Computed values

transition-state theory on r²SCAN+rVV10 (no better than guessing on published processes) run on bare Mo(110) versus methylated amorphous SiO2 (a model of SiOCH), with 2.8 Si-CH3 and 1.4 OH per nm², initial uptake of MoCl5 after the inhibitor butylphosphonic acid (100 Pa; a full layer wherever it stays), precursor at 10 Pa (remark: this method missed its lab check on sticking probabilities; first steps on ideal surfaces, not a film's selectivity; one patch of a glass that a learned potential made; the limits are for a further step that takes 1 s or no time; the slab may have a lower form; this approach missed its lab check on selectivity) finished: lower bound on log10 of the ratio of uptake rates, Mo(110) to SiOCH, at 250 °C = -35.9, upper limit of the log10 uptake-rate ratio Mo(110)/SiOCH at 250 °C = 1.8